First-principles data

GeO8P2Pb (#12) / r²SCAN + spin-orbit coupling / magnitude of the valence-band spin splitting 0.00 meV / α (VB spin splitting) 0.00 eV Å / spin splitting ΔCB 0.00 meV / CB spin-splitting coefficient α 0.00 eV Å